According to r2SCAN+rVV10, the band of the antisymmetric deformation of CH3 bonded to N (the higher in wavenumber of 2 such; 2 modes per cell) at the reacting site after the step SiMe3(NMe2) → SiMe3* + NMe2* on pristine Ag(111) (1.2 nm² surface cell) (remark: such values missed their lab check in r2SCAN+rVV10; the product may have lower forms) has a harmonic vibrational frequency (intensity-weighted average) of 1481 cm⁻¹ and an ω_harm (D in place of H) of 1069 cm⁻¹.

At the transition-state theory on PBE0-D3(BJ) level, the gas-phase reaction Cr(iPr-amd)3 + H2O → Cr(OH)(iPr-amd)2 + HiPr-amd (iPr-amd: N,N'-diisopropylacetamidinato) (remark: not checked against measurements; the saddle lies below the separated products; the barrier from the reactants' complex may be much higher) shows a log10(k′/s⁻¹), with k′ the pseudo-first-order rate constant at 100 Pa co-reactant and 400 °C of -2.2.

At the ωB97X-D3(BJ) level, gaseous Pt(SiH2Cl)(CH3)2Cl(CO) shows an electric dipole magnitude of 3.89 D.

According to DD-RSH-CAM, Cr at the In position (Cr_In) in tetragonal AlInP2 [#115] (remark: less sure for a partly filled d or f shell; this method missed its lab check) has a (0/-) charge transition level above the VBM of 0.79 eV and a (0/-) charge transition level below the CBM of 1.58 eV.

At the HSE06 on r2SCAN geometries level, an In atom (bonded to 5 O; 3.69 Å from the defect) at an O vacancy holding one H (charge -1; as H on metal; the missing O was bonded to 2 In and 2 Ga; nearest metals In at 1.8 Å, Ga at 2.0 Å, In at 2.1 Å, Ga at 2.5 Å and Ga at 3.7 Å) in amorphous ternary oxide containing indium and gallium in a mole ratio of 1 to 2 (remark: such values missed their lab check, which had only other elements; a learned potential made the glass; metals trap two of the electrons, and in HSE06 such forms are almost never as stable as charge +1) shows a ¹¹⁵In quadrupolar coupling constant C_Q of 188 MHz.

At the r2SCAN+rVV10 level, the GaSe-type In2SeTe bilayer (upper layer Te-In-In-Se, lower layer Se-In-In-Te, from the bottom) sliding from AbbA BccB to AbbA CaaC stacking (stacking order: bottom → top, anions: uppercase) (remark: this method missed its lab check) shows a domain wall width w_shear (FK model) of 3.73 nm.

At the PBEsol + transition-state theory with r2SCAN vibrations level, substitutional Si on the W sublattice paired with a single W vacancy in tetragonal WSi2 [#139] (remark: the same calculation in r2SCAN missed its lab check on diffusion in compounds; a lower path may exist) shows a log10 of the defect diffusion coefficient along the c axis in cm²/s at 300 °C of -59.6.

At the r2SCAN+rVV10 on rescaled rev-vdW-DF2 geometries level, outward diffusion of S at the Si-terminated C54-TiSi2(111) surface (axes a < b < c, 1.5 S atoms/nm², from its most stable site up to 2.15 Å deep to that on the surface) (remark: not checked against measurements; the clean surface is partly reconstructed; a host atom moved far off its site; metastable, as a structure with a displaced host atom lies lower; the saddle leads to a state with a displaced host atom) shows an Ea (overall, without ZPE) of 0.37 eV.

At the optB88-vdW on rev-vdW-DF2 geometries level, an ordered monolayer of the phosphonic acid C6H7O3P (R-PO(OH)2 → RPO3* + H2, R = phenyl) on clean iridium (111) surface (remark: not checked against measurements; a thicker slab probably binds a little more strongly; a small difference, which magnifies errors) shows a grafting energy per additional molecule between grafting densities of 3.93 and 4.49 nm⁻² (negative = favourable) of -1.8 eV and a grafting energy per additional molecule between grafting densities of 4.49 and 5.24 nm⁻² (negative = favourable) of -1.9 eV.

According to PBEsol, the band of the antisymmetric Ta-Cl stretch of Cl bonded to Mo and Ta (mixed with the symmetric Mo-Cl stretch of Cl bonded to three Mo; one mode per cell) at the reacting site after the step TaCl5 → TaCl4* + Cl* on bare Mo(110) (1.1 nm² cell) (remark: such values missed their lab check in r2SCAN+rVV10; the product may have lower forms) has a harmonic wavenumber of 309 cm⁻¹.

According to r2SCAN+rVV10//rev-vdW-DF2, RuO4* → RuO3* + O* on Ru(0001) precovered with 5.9 CH3/nm² (supercell area of 1.02 nm²) (remark: the same calculation in rev-vdW-DF2 missed its lab check on clean surfaces' barriers; any barrier to entering the layer is left out) has a transition-state energy relative to the gas-phase reactant of -4.30 eV.

According to HSE06 ΔSCF, an N atom (bonded to 1 H at 1.02 Å and 2 Si at 1.72 to 1.75 Å; 2.5 Å from the defect's centre; 2.6 Å into the amorphous Si3N4 from the interface at the Ga face (0001) of GaN) at an N dangling bond (backed by two Si and one Ga) (charge 0; spin moment 1 μB; 1.1 Å into the amorphous Si3N4 from the interface at the Ga face (0001) of GaN) in a stack of Si3N4/GaN (polar faces) (remark: atoms' shifts narrowly missed their lab check; one small model of the interface; the mean of any spin-split line) has a N 1s core-level shift relative to the same atom in the defect-free structure of -0.15 eV.

At the ωB97M-V/C-PCM//B3LYP-D4 level, the aqueous reaction Si(NHSiH3)2(NH2)-NHSiH3 + HF2⁻ (Si–N scission, SiN_x cluster model) (extra explicit waters: 3, etchant: 1 M, mechanism: associative) (remark: this method missed its lab check; probably overstates the barrier, as another protonated group would leave first; ωB97M-V's Si-N barriers are far below those from measured etch rates) shows a common logarithm of the transition-state theory (TST) rate per bond per second in 1 molar etchant at 25 °C of -0.2.

At the binary-encounter-Bethe (BEB) theory on G0W0 levels//ωB97X-D3(BJ) level, gaseous RhCp(chd) (name: (1,3-cyclohexadiene)(cyclopentadienyl)rhodium) (remark: not checked against measurements) shows a kiz (Maxwellian, Te = 2 eV) of 2.1e-15 m³/s, a kiz (Maxwellian, Te = 3 eV) of 1.2e-14 m³/s, a kiz (Maxwellian, Te = 5 eV) of 6.3e-14 m³/s and a kiz (Maxwellian, Te = 10 eV) of 2.8e-13 m³/s.

At the HSE06 level, a Be–Be defect pair (Be_Ga–Be_Ga) in monoclinic Ga2O3 (charge -1, spin 1/2, on the Ga site with 4 O at a mean 1.84 Å and the Ga site with 4 O at a mean 1.84 Å, about Cs symmetry, nucleus: Be with 4 O at 1.64 to 1.81 Å, part of the defect, 1.81 Å from the atom with the most spin, mean of 2 alike) shows a ⁹Be hyperfine eigenvalue with the smallest magnitude of 0.70 MHz, a ⁹Be hyperfine eigenvalue with the intermediate magnitude of 4.16 MHz and a principal ⁹Be hyperfine coupling largest in magnitude of 4.57 MHz.

At the r2SCAN molecular dynamics level, the recoil ejection of Si from the surface of Si(111), with one OH on each top Si atom (kick along the outward normal to the Si atom, which has 4 Si-Si bonds to the surface and lies 2.92 Å below the highest atom, 1.15 nm² cell at 0 K) (remark: this method missed its lab check on differences between elements' cohesive energies; it passes close to another atom) shows a recoil ejection threshold of 13.3 eV and a threshold recoil energy divided by the unrelaxed removal energy of 1.47.

According to DD-PBE0 on HSE06 geometries, C on Al's site next to Zn on Al's site in α-Al2O3 [R-3c] (charge +3, spin 3/2, about C3 symmetry, nucleus: Al with 6 O at 1.81 to 1.98 Å, 1.94 Å from the atom with the most spin, mean of 3 alike) (remark: a state with opposed spins is lower; the ground state is unsure) has a ²⁷Al CQ of 7.32 MHz and a net spin within the atom's Voronoi cell of -0.006 electrons.

According to r2SCAN, an O atom (bonded to 2 In and 1 Ga; 2.05 Å from the defect) at interstitial H (charge -1; as a hydroxyl; nearest metals Zn at 2.4 Å, Zn at 2.4 Å, Ga at 2.8 Å, In at 2.9 Å and Ga at 3.0 Å) in amorphous In-Ga-Zn-O (In:Ga:Zn = 2:1:1) (remark: such values missed their lab check; a learned potential made the glass; it may ionize in a larger cell; metals trap two of the electrons, and in HSE06 such forms are almost never as stable as charge +1) has a C_Q(¹⁷O) of 3.71 MHz and an asymmetry parameter η of the electric field gradient tensor of 0.20.

At the rev-vdW-DF2 level, the reaction CHC* → CH* + C* on Ru/Si-terminated CsCl-type RuSi(110) precovered with 14.4 Si per nm² (supercell area of 0.97 nm²) (remark: this method missed its lab check on clean surfaces' barriers; the surface itself rearranges; an adsorbed state may be short-lived) shows a reverse barrier referenced to the products adsorbed separately of 2.84 eV.

According to r2SCAN+rVV10, Ba- and Ta-codoped o-ZrO2 (Pca2₁), Ba at 6.25% and Ta at 12.5% of the cation sublattice (no applied stress, one quasirandom Zr26Ta4Ba2O64 supercell, single-domain homogeneous reversal, Pbcm-mediated, O crossing from one side of the cation planes to the other) (remark: not checked against measurements) has a ferroelectric switching barrier of 81.9 meV per formula unit, an E_reversed − E_initial (dopants fixed in place) of 1.7 meV per formula unit and a spontaneous polarization Ps (half the switched charge along c) of 63.6 μC/cm2.

According to r2SCAN, an added In atom in a-Al2O3 (charge state +2, EF at midgap, averaged over the lowest-energy site of each cell) (remark: not checked against measurements; a learned potential made the glass) has a solution energy relative to an isolated In atom of -0.12 eV.

According to HSE06-D3(BJ) on r2SCAN+rVV10 geometries, a lone F atom on free-standing monolayer h-BN with a hexagonal hole made by removing the six atoms of one ring (remark: r2SCAN+rVV10 missed the one such barrier measured; the top is no saddle, but the path's highest minimum; only between two bound sites, not for getting free; leaving the opening costs more; partly strain, at r2SCAN+rVV10's lattice constant) has a permeation barrier across the sheet relative to the landing site of 0.00 eV.

According to rev-vdW-DF2, cyclo[C(CH3)(SiI3)CHCHCHCH]* → cyclo[C(CH3)(SiI2)CHCHCHCH]* + I* on the Si-terminated ZrSi2(021) surface (axes c < a < b) has a silicon-iodine distance in the activated complex (bond being broken) of 3.06 Å, a transition-state imaginary-mode wavenumber with immobile slab atoms, sign dropped of 24 cm⁻¹, a net Bader charge on the adsorbate in the activated complex of -1.65 e and a zero-point vibrational energy correction to the forward reaction barrier of -0.06 eV.

At the DD-RSH-CAM level, Si on N's site in Al7BN8 [Cm] (an ordered alloy, on the 2a site with 1 B + 3 Al neighbours at a mean 1.83 Å) (remark: a charge may not be stable; this method missed its lab check) shows a (4+/3+) charge transition level above the VBM of 2.65 eV and a (4+/3+) charge transition level below the CBM of 3.24 eV.

At the ωB97M-V/SMD//B3LYP-D4 level, the aqueous reaction SiHF3 + S(O)2(OH)(OOH) → H2SO4 + SiF3(OH) (undissociated molecules at 1 mol/L in pure water, no explicit solvent) (remark: checked against only a few measurements) shows a free-energy change ΔG from reactants to products at 25 °C of -464.6 kJ/mol and an electronic energy of reaction of -470.1 kJ/mol.

According to PBEsol on HSE06 geometries, Au at the Sn position (Au_Sn) in rutile SnO2 [#136] (charge 0, spin 1/2, about C2h symmetry, nucleus: Sn with 6 O at 2.05 to 2.07 Å, 5.73 Å from the atom with the most spin, mean of 4 alike) (remark: the isotropic part lacks core polarization) has an a_iso(¹¹⁹Sn) of 6.02 MHz and an anisotropic ¹¹⁹Sn hyperfine coupling constant b (A∥ = a + 2b) of 0.34 MHz.

According to r2SCAN+rVV10, BaZrO3 (perovskite, 8 f.u.) with 1 Mg-for-Zr and 2 Ta-for-Zr substitutions (lowest-energy configuration in the search, zero-stress geometry, symmetry P4/mmm) (remark: not checked against measurements; its symmetry isn't settled) has an effective number of nearest neighbors around Mg of 5.8, a Δr_max(Mg) from the ideal site of 0.00 Å, an average Ta bond length of 1.999 Å, a shortest Ta bond length of 1.969 Å, an effective number of nearest neighbors around Ta of 6 and a Δr_max(Ta) from the ideal site of 0.00 Å.

According to LAK on r2SCAN geometries, an In atom (neighbours O at 2.13, 2.13, 2.16, 2.16, 2.29 and 2.43 Å; nearest metal Ga at 3.02 Å; 3.85 Å from the defect) at an O vacancy (charge +1; the missing O was bonded to 2 In and 1 Ga; nearest metals In at 2.0 Å, Ga at 2.0 Å, In at 2.0 Å, In at 3.5 Å and In at 3.9 Å) in amorphous ternary oxide containing indium and gallium in a mole ratio of 2 to 1 (remark: not checked against measurements; a learned potential made the glass; the structure isn't a minimum in HSE06; it may ionize in a larger cell; the isotropic part lacks core polarization; this form is never the stable one in HSE06) has an isotropic hyperfine constant A_iso of ¹¹⁵In of 97.0 MHz, a principal hyperfine parameter Aii of ¹¹⁵In (smallest in magnitude) of 96.0 MHz, an intermediate-magnitude principal value of the ¹¹⁵In hyperfine tensor of 97.0 MHz and a largest-magnitude principal value of the ¹¹⁵In hyperfine tensor of 99.0 MHz.

At the transition-state theory on RPBE//r2SCAN+rVV10 level, the etch step Cl2(g) → Cl (held as an anion, near the surface but with no covalent bond to it) + Cl (on the site's own Ge and its neighbour Si), with the surface's Ge-Si (the named bond) parted (the first reaction of Cl2 near the Ge-Si dimer bond of (*Si)2(*SiCl)GeCl) on 2×1-reconstructed Si0.5Ge0.5(100) surface, one Cl per dimer atom (near the site: one Si atom starts bonded to Cl at 2.04, Ge at 2.38, Ge at 2.39, Ge at 2.46 Å, 1.22 nm² cell) (remark: r2SCAN+rVV10 missed its lab check on barriers; another bond may react more easily; one random arrangement of the alloy) shows a lg(r/s⁻¹) per free surface site at 25 °C, starting from the gas at a pressure of 1 Torr of -17.3, a lg(r/s⁻¹) per free surface site at 250 °C, starting from the gas at a pressure of 1 Torr of -8.8 and a lg(r/s⁻¹) per free surface site at 600 °C, starting from the gas at a pressure of 1 Torr of -4.2.

At the transition-state theory on PBEsol with r2SCAN+rVV10's prefactor level, a single Fe adatom at a B step (with a triangular microfacet) of Cu(111) (remark: the same calculation in r2SCAN+rVV10 missed its lab check on barriers; only a scale, as the barrier is under 3 kT) shows a terrace hopping rate per path at 25 °C of 4.2e+11 s⁻¹, a terrace hopping rate per path at 100 °C of 5.8e+11 s⁻¹, a terrace hopping rate per path at 250 °C of 8.4e+11 s⁻¹ and a terrace hopping rate per path at 400 °C of 1e+12 s⁻¹.

At the r2SCAN ΔSCF on r2SCAN+rVV10 geometries level, a surface Ga atom (bonded to 3 As, and to Cl of the adsorbate; 0.3 Å below the adsorbate-free surface's top heavy atom) beside reacted Si2Cl6 (split into Cl5Si2 (on As) and Cl (on Ga)) on clean GaAs(110) surface (adsorbate coverage of 0.74 per nm²) (remark: its lab check passed, but had no case like this; its calibration, in a metal, may not carry over; other products may be lower) shows a Ga 2p3/2 core ionization energy (relative to the vacuum level of the surface with no adsorbate, calibrated using one experimental peak) of 1121.98 eV.

According to r2SCAN+rVV10, cleavage along the (0001) plane of hexagonal WS2 [#194] (2H, S/S termination, interplanar spacing 3.12 Å at the cut) has a cohesive stress at a rigid separation of 0.15 Å of 0.96 GPa, a cohesive stress at a rigid separation of 0.3 Å of 1.52 GPa, a cohesive stress at a rigid separation of 0.45 Å of 1.75 GPa, a cohesive stress at a rigid separation of 0.6 Å of 1.85 GPa, a cohesive stress at a rigid separation of 0.8 Å of 1.79 GPa and a cohesive stress at a rigid separation of 1.05 Å of 1.60 GPa.